Calculated properties

crystal & symmetry & system & theory & remark & result & observed \\
\hline
wurtzite HgTe & P63mc & (10-10) surface, 12.0 Å film & PBEsol+D3 & - & VBM depth below vacuum 4.97 eV & HgTe (F-43m): ionisation energy = 5.5 eV (photoelectric threshold) \\
Pb & - & (0001) film, about 15 Å thick, with Sn for the outermost Pb & PBE & - & mean nearest-neighbor separation 3.388 Å; minimum distance d_min from a substitution site to any atom in the rest of the slab 3.359 Å & - \\
ordered GaSe0.5S0.5 & R3m & 2D slab, 1 layer thick & LDA & doubtful & VBM depth below vacuum 6.39 eV & - \\
SnP & I4mm & (110) surface, 8.1 Å film & PBEsol+D3 & - & electron work function 4.37 eV & - \\